Calculated properties

r2SCAN meta-GGA gives potassium rhodium oxide (KRhO2) (R-3m) a nearest neighbours (Rh–O) of 2.08 Å and a nearest neighbours (K–O) of 2.63 Å.
r2SCAN+rVV10 predicts that C12H12F3NO3S (P1) has a bulk modulus of 13 GPa.
r2SCAN+rVV10 predicts that SiBr2Cl2 (C2/c) has a volume of 30 Å³ per atom.
r2SCAN+rVV10 shifted to the HSE06 gap gives Sr4Bi2O (I4/mmm) a refractive index at long wavelengths of 2.84, an electronic permittivity of 8.09, a refractive index at 589 nm of 3.53, a birefringence at long wavelengths of 0.102, a birefringence at 589 nm of 0.173 and an onset of direct absorption at 1 per μm of 1.61 eV.
r2SCAN meta-GGA gives intermetallic Ca3Pd2Ga2 (Pbcm) a field gradient Vzz (Pd) of 10.9 ×10²¹ V/m², a field gradient's asymmetry (Pd) of 0.84, a quadrupole coupling size (Pd) of 174 MHz and a highest NQR line (Pd) of 47.4 MHz.
r2SCAN+U gives MnTi2GeO6 (R3) a largest spin moment within a sphere of 4.20 μB.
r2SCAN with spin–orbit coupling predicts that Li3NbO4 (P2/c) has a r2SCAN gap with the coupling of 4.40 eV.
r2SCAN meta-GGA predicts that Ti4Mn3Ir (Pmmm) has a unscreened plasma energy of free electrons of 4.43 eV, a least unscreened plasma energy over polarisations of 4.16 eV, a lowest plasmon of 15.28 eV, a sunlight absorbed by an opaque piece of 43 %, a daylight through a 10 nm film of 20 % and a width of hyperbolic range of 0.00 eV.